Calculated properties

Q: What does GGA-PBEsol give for hexagonal-diamond Ge in P63/mmc (+3.6% shear strain between [11-20] and [0001])?
A: The strain energy Es is 3.403 meV per atom and the stress in shear is 1.314 GPa.

Q: What does rev-vdW-DF2 give for Na4H3F in Pm-3m (-0.5% uniaxial strain along [110])?
A: The mean atomic volume is 13.6 Å³/atom.